First-principles data

transition-state theory on HSE06-D3(BJ)//r2SCAN+rVV10 predicts that trimethylamine adsorbed on methylated a-SiO<sub>2</sub> representing SiOCH, with surface densities of 2.8 nm⁻² for Si-CH<sub>3</sub> and 1.4 nm⁻² for OH (1.45 nm² slab cell, gas phase at 10 Pa) (remark: not checked against measurements; one patch of a glass that a learned potential made; the slab may have a lower form) has a log₁₀ of the equilibrium fractional surface coverage of the undissociated molecule at 250 °C, reactions excluded of -4.6.